Computed values

| Compound | Case | Theory | Remark | Result |
|---|---|---|---|---|
| amorphous phase of HfAl2O5 | one Kr atom | r2SCAN on r2SCAN+rVV10 geometries | not checked against measurements; a learned potential made the glass; in some cells one of the path's saddles is unconfirmed, so the barrier may be too low, or a lower path may be missing, or counted from a lower form of the glass | barrier to diffusion (highest point of the easiest path through the glass, relative to the lowest site, median over 5 cells) 4.25 eV |
| amorphous phase of LaAlO3 | one Ne atom, at one cell's bottleneck, in a ring of 1 Al, 3 La and 4 O atoms, centred 1.68 Å from the nearest atom of the undisturbed glass, closest contact Ne to O 2.40 Å | PBE0-D3(BJ) on r2SCAN+rVV10 geometries | not checked against measurements; a learned potential made the glass; bonds of the glass change; a structure isn't fully relaxed; a lower site may be missing | barrier to diffusion (highest point of the easiest path through the glass, relative to the lowest site) 1.22 eV |
| amorphous GeS2 | one CO2 molecule | r2SCAN+rVV10 | not checked against measurements; a learned potential made the glass; in some cells a structure isn't fully relaxed, or the barrier is only a lower bound for its path | barrier to diffusion (highest point of the easiest path through the glass, relative to the lowest site, median over 5 cells) 0.72 eV; barrier to diffusion with zero-point energy (highest point of the easiest path through the glass, relative to the lowest site, median over 5 cells) 0.73 eV |
| amorphous phase of GeSe2 | one CO molecule | r2SCAN+rVV10 | not checked against measurements; a learned potential made the glass; in some cells a lower path may be missing, or counted from a lower form of the glass, or one of the path's saddles is unconfirmed, so the barrier may be too low, or what the saddle joins is unconfirmed, or the top is approximate, as no saddle converged | barrier to diffusion (highest point of the easiest path through the glass, relative to the lowest site, median over 5 cells) 0.76 eV; barrier to diffusion with zero-point energy (highest point of the easiest path through the glass, relative to the lowest site, median over 5 cells) 0.76 eV |